Simulation summary

In the lab, Pd5GaAs (P4/mmm) shows a = 3.949, c = 6.876 Å (tetragonal).
Task: estimate the PBEsol result for Pd5GaAs in P4/mmm.
Answer: unit cell dimension a 3.933 Å, lattice parameter c 6.837 Å, volumetric mass density 10.63 g/cm³, average nearest-neighbor distance ⟨dNN⟩ 2.554 Å, minimum distance from Ga to its nearest neighbors 2.739 Å and longest Ga–neighbour distance in the first coordination sphere 2.781 Å

Q: What does PBE+U give for CoKGe2O6 in C2/c, monoclinic?
A: The unit cell dimension a is 10.42 Å, the lattice constant b is 9.377 Å, the lattice parameter c is 5.607 Å and the lattice angle β of the conventional cell is 107.8 deg.